First-principles data

Compound; Case; Functional; Remark; Bader charge of the Ga atom [e]; Total Bader charge of the ligands [e]; Outward displacement of the Ga atom [Å]; Length of the Ga atom's shortest bond to the surface [Å]; Number of the Ga atom's remaining bonds to the surface
GaF₃(011̄2) surface at its five-coordinated site; top Ga atom (originally bonded to 5 F) carrying 3 acac (the surface has 3 F fewer), 2.01 nm² cell; r²SCAN+rVV10; a state may be metastable; 2.19; -1.82; 1.31; 1.88; 3
bare (010) surface of β-Ga₂O₃; "top Ga atom (originally bonded to 3 O) carrying 2 Me2amd (the surface has 2 H on its O atoms; Me2amd = N,N'-dimethylacetamidinate), 1.37 nm² cell"; r²SCAN+rVV10; "a state may be metastable; the surface is metastable, as it has a lower form"; 1.86; -0.91; 1.56; 1.84; 2